Simulation summary

Calculations on CdHgSSe (space group Cm, No. 8) with PET-OMAD-S (machine-learned potential) yield a B0 of 54 GPa.
Calculations on a magnesium-on-sodium substitution (12-fold site) in Na2Ge3P3 (space group P-1, No. 2) (1 in 8) with PET-OMat-S (machine-learned potential) yield a substitution energy E_sub of 0.7 eV.
Calculations on As substituting for S (next to 4 Bi) in SrBi2S4 (space group Cmcm) (4.17% As) with OFR2 yield a net magnetic moment of the simulation cell (spin only) of 1 μB and a largest atomic spin magnetic moment of 0.342 μB.
With vdW-DF, we obtain for the HfVO4(001) surface (space group P21/c, No. 14) (9.7 Å film) a CBM depth below vacuum of 5.0 eV.